According to r²SCAN, a (001)-oriented surface of Sc4Pt5In [P4/mmm, tetragonal] (terminated by half a layer of In over Pt) has an electron work function of 4.0 eV.
At the r²SCAN level, a (011)-oriented surface of La5V3O7S6 [Pmmn, orthorhombic] (terminated by LaOS over O) shows an electron work function of 3.9 eV.
At the HSE06 level, the (13-3) surface of β-Li2TiO3 [C2/c] (ending in Li2TiO3 over Li2TiO3, from the bulk band edges) shows a conduction band minimum below the vacuum level of 2.4 eV.
According to r²SCAN with HSE06 band edges, Cr on Cu's site in Cu2HgO4 [I41/a] (remark: further charges may be stable) has a photoluminescence linewidth at 300 K for recombination of a conduction-band electron with the defect in charge state +2 of 0.25 eV.
According to r²SCAN+rVV10 with HSE06 band edges, Ba vacancy in BaS2 [C2/c] (remark: further charges may be stable) has a (−/2−) CTL above the VBM of 1.17 eV and a (−/2−) CTL below the CBM of 1.54 eV.
According to CCSD(T) embedded in RPA+, boron interstitial migration in Si2N2O (orthorhombic, q = +3) (remark: this method missed its lab check) has an energy barrier to migration along [0 0 1] of 1.56 eV.
At the r²SCAN level, a (001)-oriented surface of Mn11Pd21 [P4/mmm, tetragonal] (terminated by 4 Pd over 4 Pd and Mn6Pd2) shows an electron work function of 4.8 eV.
According to r²SCAN+rVV10 with HSE06 band edges, a boron-for-silicon substitution (BSi) in orthorhombic SiS2 (remark: further charges may be stable) has a number of singly occupied orbitals in the 0 charge state of 1 and a number of singly occupied orbitals in the -1 charge state of 0.00.